Calculations on a Zn atom (bonded to 4 O at 1.91 to 2.32 Å) in a-InGaZnO4 (low density, 4.75 g/cc) (quenched sample no. 3, free of defects) with LAK on r²SCAN geometries (remark: such values missed their lab check; a learned potential made the glass) yield a quadrupole coupling C_Q of ⁶⁷Zn of 35.4 MHz.